Compound; Method; Remark; Work of interfacial separation per unit area [J m-2]; Adhesion work (no more than twice the surface energy of the metal) [J m-2]; Contact angle (CA) [deg]
CuZn(110) on CaZrO3(001) (orthorhombic perovskite structure); r2SCAN+rVV10; this method failed a lab check: a work of adhesion's change between two substrates; 1.03; 1.03; 111